First-principles data

Within MACE-MPA-0 (machine-learned potential), Mg<sub>2</sub>Cu<sub>3</sub>P (R-3m, No. 166) is found to have an elastic constant C44 of 36.04 GPa, a Poisson's ratio (Hill average) of 0.294, a longitudinal speed of sound in a polycrystal of 5.296 km/s, a transverse speed of sound in a polycrystal of 2.858 km/s and an elastic Debye temperature of 389.1 K.
Within DFT (LDA), BaSrAuSb (F-43m, No. 216) is found to have an elastic constant C44 of 17.93 GPa, a Poisson's ratio (Hill average) of 0.296, a longitudinal speed of sound in a polycrystal of 3.126 km/s, a transverse speed of sound in a polycrystal of 1.684 km/s and an elastic Debye temperature of 179.4 K.
Within PET-OMAD-S (machine-learned potential), Al4P2AsSb (P-42m) is found to have an elastic constant C44 of 46.16 GPa, a Poisson's ratio (Hill average) of 0.280, a Vickers hardness (empirical estimate) of 5.415 GPa, a longitudinal speed of sound in a polycrystal of 5.957 km/s, a transverse speed of sound in a polycrystal of 3.294 km/s and an elastic Debye temperature of 384.1 K.
W<sub>2</sub>IrRu (I4/mmm, No. 139) was studied in MACE-MPA-0 (machine-learned potential), where its elastic constant C44 equals 168.4 GPa, its Poisson's ratio (Hill average) equals 0.267, its longitudinal speed of sound in a polycrystal equals 5.468 km/s, its transverse speed of sound in a polycrystal equals 3.081 km/s and its elastic Debye temperature equals 412.6 K.
Within PET-OMAD-S (machine-learned potential), Hf<sub>2</sub>Nb<sub>2</sub>CN<sub>3</sub> (P4mm, No. 99) is found to have an elastic constant C44 of 118.8 GPa, a Poisson's ratio (Hill average) of 0.244, a longitudinal speed of sound in a polycrystal of 6.483 km/s, a transverse speed of sound in a polycrystal of 3.774 km/s and an elastic Debye temperature of 558.0 K.
KNa2Au3BiSb (R3m) was studied in DFT (LDA), where its elastic constant C44 equals 21.32 GPa, its Poisson's ratio (Hill average) equals 0.288, its longitudinal speed of sound in a polycrystal equals 2.625 km/s, its transverse speed of sound in a polycrystal equals 1.433 km/s and its elastic Debye temperature equals 163.7 K.
Mg<sub>2</sub>CdZnTe<sub>4</sub> (I-4, No. 82) was studied in PET-OMAD-S (machine-learned potential), where its elastic constant C44 equals 19.34 GPa, its Poisson's ratio (Hill average) equals 0.340, its longitudinal speed of sound in a polycrystal equals 3.476 km/s, its transverse speed of sound in a polycrystal equals 1.710 km/s and its elastic Debye temperature equals 179.8 K.
Hg<sub>3</sub>ZnSeTe<sub>3</sub> (R3m, No. 160) was studied in DFT-PBEsol, where its elastic constant C44 equals 13.98 GPa, its Poisson's ratio (Hill average) equals 0.346, its longitudinal speed of sound in a polycrystal equals 2.979 km/s, its transverse speed of sound in a polycrystal equals 1.445 km/s and its elastic Debye temperature equals 153.3 K.